First-principles data

| crystal | case | method | remark | result |
|---|---|---|---|---|
| amorphous indium zinc oxide with an atomic In:Zn ratio of 1:3 | Zn atom (bonded to 4 O; 3.38 Å from the defect) at an O vacancy holding two H (charge +2; as one H on metal and a hydroxyl; the missing O was bonded to 4 Zn; nearest metals Zn at 1.9 Å, Zn at 1.9 Å, Zn at 2.1 Å, Zn at 3.2 Å and Zn at 3.4 Å) | HSE06 on r2SCAN geometries | such values missed their lab check; a learned potential made the glass | C_Q (e²qQ/h) of ⁶⁷Zn -15.3 MHz |
| amorphous gallium zinc oxide with an atomic Ga:Zn ratio of 1:5 | Zn atom (bonded to 4 O; 3.26 Å from the defect) at an O vacancy holding one H (charge -1; as H on metal; the missing O was bonded to 1 Ga and 3 Zn; nearest metals Ga at 1.7 Å, Zn at 1.8 Å, Zn at 2.3 Å, Zn at 2.6 Å and Zn at 3.1 Å) | LAK on r2SCAN geometries | such values missed their lab check; a learned potential made the glass; it may ionize in a larger cell; metals trap two of the electrons, and in HSE06 such forms are almost never as stable as charge +1 | C_Q (e²qQ/h) of ⁶⁷Zn 20.4 MHz |
| amorphous InGaZnO4 | Zn atom (bonded to 4 O and 1 H; to 4 O without the defect; 2.01 Å from the defect) at an O vacancy holding one H (charge -1; as H on metal; the missing O was bonded to 1 Ga and 3 Zn; nearest metals Zn at 1.6 Å, Zn at 1.8 Å, Ga at 1.9 Å, Zn at 2.0 Å and In at 3.4 Å) | LAK on r2SCAN geometries | such values missed their lab check; a learned potential made the glass; metals trap two of the electrons, and in HSE06 such forms are almost never as stable as charge +1; the sign means little, as η is near 1 | C_Q (e²qQ/h) of ⁶⁷Zn 21.2 MHz |
| amorphous indium zinc oxide with an atomic In:Zn ratio of 1:2 | Zn atom (bonded to 3 O and 1 H; to 4 O without the defect; 1.80 Å from the defect) at an O vacancy holding two H (charge 0; as two H on metals; the missing O was bonded to 1 In and 3 Zn; nearest metals Zn at 1.9 Å, Zn at 2.0 Å, In at 2.1 Å, Zn at 2.7 Å and Zn at 2.9 Å) | LAK on r2SCAN geometries | such values missed their lab check; a learned potential made the glass | C_Q (e²qQ/h) of ⁶⁷Zn -28.5 MHz |
| amorphous Ga-Zn oxide (Ga:Zn = 1:1) | Zn atom (bonded to 4 O; to 5 O without the defect; 3.79 Å from the defect) at an O vacancy (charge +2; the missing O was bonded to 1 Ga and 2 Zn; nearest metals Zn at 1.9 Å, Ga at 2.4 Å, Zn at 2.4 Å, Ga at 2.7 Å and Zn at 2.8 Å) | LAK on r2SCAN geometries | such values missed their lab check; a learned potential made the glass | C_Q (e²qQ/h) of ⁶⁷Zn 38.8 MHz |
| amorphous In-Zn oxide (In:Zn = 1:5) | Zn atom (bonded to 4 O; 2.40 Å from the defect) at interstitial H (charge -1; as a hydroxyl; nearest metals Zn at 2.4 Å, Zn at 2.4 Å, In at 2.6 Å, Zn at 2.7 Å and In at 2.9 Å) | HSE06 on r2SCAN geometries | such values missed their lab check; a learned potential made the glass; it may ionize in a larger cell; metals trap two of the electrons, and in HSE06 such forms are almost never as stable as charge +1; the sign means little, as η is near 1 | C_Q (e²qQ/h) of ⁶⁷Zn -12.2 MHz |
| amorphous In-Ga-Zn-O (In:Ga:Zn = 1:1:4) | Zn atom (bonded to 5 O; to 4 O without the defect; 2.46 Å from the defect) at interstitial H (charge -1; as a hydroxyl; nearest metals Zn at 2.5 Å, Zn at 2.5 Å, In at 2.7 Å, Zn at 2.7 Å and Zn at 2.8 Å) | HSE06 on r2SCAN geometries | such values missed their lab check; a learned potential made the glass; metals trap two of the electrons, and in HSE06 such forms are almost never as stable as charge +1; includes a lasting rearrangement of the glass | C_Q (e²qQ/h) of ⁶⁷Zn 5.8 MHz |
| amorphous In-Ga-Zn oxide (In:Ga:Zn = 1:3:6) | Zn atom (bonded to 4 O; 3.27 Å from the defect) at an O vacancy with one H 3.7 Å away (charge -1; as H on metal; the missing O was bonded to 1 Ga and 3 Zn; the metals nearest to the vacant site are Ga at 1.3 Å, Ga at 1.7 Å, Zn at 2.3 Å, Zn at 3.3 Å and Zn at 3.4 Å) | r²SCAN | such values missed their lab check; a learned potential made the glass; metals trap two of the electrons, and in HSE06 such forms are almost never as stable as charge +1 | C_Q (e²qQ/h) of ⁶⁷Zn -15.8 MHz; quadrupolar asymmetry 0.49 |